{"compound": "low-density a-InGaZnO4 model with ρ = 5.24 g·cm⁻³", "system": "In atom (with a share of the trapped electrons; neighbours O at 2.12, 2.27 and 2.35 Å; nearest metal Zn at 3.06 Å; 4.08 Å from the defect) at interstitial H (charge -1; as a hydroxyl; nearest metals Ga at 2.4 Å, Zn at 2.8 Å, In at 2.9 Å, Ga at 3.0 Å and Ga at 3.2 Å)", "method": "LAK ΔSCF on r²SCAN geometries", "remark": "not checked against measurements; a learned potential made the glass; it may ionize in a larger cell; metals trap two of the electrons, and in HSE06 such forms are almost never as stable as charge +1; includes a lasting rearrangement of the glass; without the cell's charged background, about 0.2 eV higher per unit of positive charge", "core-electron binding energy shift ΔCEBE of In 3d from the In mean in the defect-free film [eV]": -0.91}